DFT results

r²SCAN predicts that an In atom (bonded to 5 O at 2.07 to 2.24 Å) in a-InZnO (In:Zn = 5:1) (non-defective cell, melt-quench realization 4) (remark: such values missed their lab check, which had only other elements; a learned potential made the glass) has a quadrupole coupling C_Q of ¹¹⁵In of -212 MHz and a field-gradient asymmetry η of 0.75. HSE06 on r2SCAN geometries predicts that an In atom (bonded to 6 O; to 5 O without the defect; 3.71 Å from the defect) at an O vacancy holding one H (charge -1; as H on metal; the missing O was bonded to 3 In; nearest metals In at 1.7 Å, In at 1.9 Å, In at 2.2 Å, In at 3.3 Å and In at 3.7 Å) in amorphous In-Zn oxide (In:Zn = 2:1) (remark: such values missed their lab check, which had only other elements; a learned potential made the glass; it may ionize in a larger cell; metals trap two of the electrons, and in HSE06 such forms are almost never as stable as charge +1) has a quadrupole coupling C_Q of ¹¹⁵In of -285 MHz. LAK on r2SCAN geometries gives an In atom (bonded to 6 O; 2.97 Å from the defect) at interstitial H (charge -1; as a hydroxyl; nearest metals Ga at 2.4 Å, In at 2.6 Å, In at 2.7 Å, In at 2.8 Å and In at 2.9 Å) in a-InGaO (In:Ga = 3:1) (remark: such values missed their lab check, which had only other elements; a learned potential made the glass; metals trap two of the electrons, and in HSE06 such forms are almost never as stable as charge +1; includes a lasting rearrangement of the glass; the sign means little, as η is near 1) a quadrupole coupling C_Q of ¹¹⁵In of 232 MHz. LAK on r2SCAN geometries gives an In atom (bonded to 6 O; 3.34 Å from the defect) at interstitial H (charge -1; as H on metal; nearest metals In at 1.9 Å, In at 1.9 Å, Ga at 2.3 Å, In at 3.2 Å and Ga at 3.3 Å) in a-InGaO (In:Ga = 2:1) (remark: such values missed their lab check, which had only other elements; a learned potential made the glass; usually not the lowest form at this charge) a quadrupole coupling C_Q of ¹¹⁵In of 167 MHz. r²SCAN gives an In atom (bonded to 5 O; 3.93 Å from the defect) at an O vacancy with one H 4.0 Å away (charge -1; as H on metal; the missing O was bonded to 4 In; the metals nearest to the vacant site are In at 1.7 Å, In at 1.9 Å, In at 2.0 Å, Zn at 3.7 Å and Ga at 3.8 Å) in amorphous In-Ga-Zn-O (In:Ga:Zn = 4:1:1) (remark: such values missed their lab check, which had only other elements; a learned potential made the glass; metals trap two of the electrons, and in HSE06 such forms are almost never as stable as charge +1) a quadrupole coupling C_Q of ¹¹⁵In of 256 MHz and a field-gradient asymmetry η of 0.83. r²SCAN predicts that an In atom (bonded to 5 O; 3.20 Å from the defect) at interstitial H (charge +1; as a hydroxyl; nearest metals Ga at 2.4 Å, In at 2.6 Å, Ga at 3.1 Å, Ga at 3.2 Å and In at 3.2 Å) in a-InGaO (In:Ga = 1:2) (remark: such values missed their lab check, which had only other elements; a learned potential made the glass; includes a lasting rearrangement of the glass) has a quadrupole coupling C_Q of ¹¹⁵In of 165 MHz and a field-gradient asymmetry η of 0.73. r²SCAN gives an In atom (bonded to 6 O; 2.90 Å from the defect) at interstitial H (charge +1; as a hydroxyl; nearest metals Ga at 2.4 Å, In at 2.6 Å, In at 2.8 Å, In at 2.9 Å and Zn at 3.2 Å) in amorphous In-Ga-Zn oxide (In:Ga:Zn = 10:1:1) (remark: such values missed their lab check, which had only other elements; a learned potential made the glass; includes a lasting rearrangement of the glass) a quadrupole coupling C_Q of ¹¹⁵In of 191 MHz and a field-gradient asymmetry η of 0.50. r²SCAN gives an In atom (bonded to 6 O; 2.58 Å from the defect) at two interstitial H from a split H2 (charge 0; as one H on metal and a hydroxyl; the metals nearest to either H are In at 1.9 Å, In at 2.1 Å, In at 2.6 Å, In at 2.6 Å and In at 3.1 Å) in amorphous In2O3 (remark: such values missed their lab check, which had only other elements; a learned potential made the glass; includes a lasting rearrangement of the glass) a quadrupole coupling C_Q of ¹¹⁵In of -147 MHz and a field-gradient asymmetry η of 0.38.